Calculated properties

compound & symmetry & case & functional & result \\
\hline
Li₂MgBr₄ & No. 65 & shear strain of +1.5% between the [100] and [001] directions & MACE-MPA-0 (machine-learned potential) & E_strain 0.143 meV per atom; shear stress τ 0.124 GPa \\
ordered PbGe₀.₅Sn₀.₅ & No. 156 & -0.8% equibiaxial strain in (0001) & PET-OMat-S (machine-learned potential) & E_strain 0.952 meV per atom; mean in-plane stress σ∥ (positive = tensile) -0.519 GPa \\
WC-type zirconium monosulfide & No. 187 & +2% biaxial strain in (101̄0), no Poisson relaxation & hybrid DFT (HSE06) & E_strain 15.65 meV per atom; mean in-plane stress σ∥ (positive = tensile) 6.832 GPa \\
aluminum antimonide (AlSb) & No. 216 & -1% [110] uniaxial strain & PET-MAD-S 1.6 (machine-learned potential) & E_strain 0.719 meV per atom; stress along the uniaxial loading direction (positive for tension) -0.744 GPa \\